According to r²SCAN+rVV10, the band of the O-H stretch of OH bonded to Hf (the highest in wavenumber of 3 such; one mode per cell) at the reacting site before the step Hf-O-H* + ZrCl4 → Hf-O-ZrCl3* + HCl (earlier: HfCl4 binds at O-H and loses Cl as HCl, then H2O replaces the grafted group's Cl with OH, releasing HCl (three times)) on SiO2(101) (α-cristobalite, 4.9 single silanols/nm²) (1.6 nm² cell) has a mean length of the stretching bonds of 0.954 Å and a Cartesian force constant between the bond's two atoms (along the bond) of 53.3 eV/Å².